Calculated properties

[AM05] alpha-SnS, Co-for-Sn substitution, substitution level 1/16: total magnetic moment per cell = 3 μB, maximum spin magnetic moment on a single atom = 2.201 μB
[HSE03] 6H-BaRuO3 [P6_3/mmc]: DOS near EF (about ±0.4 eV) = 0.443 states/eV per atom
[hybrid DFT (HSE06)] Hg2Zn2Se3Te [P-4m2], neutral H interstitial defect, calculated in a cell of 32 atoms: calculated largest energy gap near the Fermi level = 0.659 eV, calculated HOMO-LUMO energy gap ΔEHL = 0.000 eV
[HSE12] Zr2PtSi2 [Immm], (100) surface, 7.6 Å thick film: DOS near EF (about ±0.2 eV) = 0.423 states/eV per atom